Computed values

* gaseous tetrakis(trifluorophosphine)platinum (Pt(PF3)4), F atom (bonded to P; one of 12 alike), free molecule: r²SCAN+rVV10 bond length F-P 1.56 Å